At the HSE level, a Ge dangling bond (backed by three O) with added OH near the interface of GeO2 on Ge(001) (d_int = 3.6 Å (in a-GeO2, from interface #2)) (remark: one site in one model; shallow levels aren't counted; a lower structure may be missing) shows a stable charge across the gap of Ge of 0.00 e.